ZnHf4InC2 (P-6m2, #187)
functional: SevenNet-0 (machine-learned potential)
lowest zone-center optical phonon frequency (negative if imaginary): 33.26 cm-1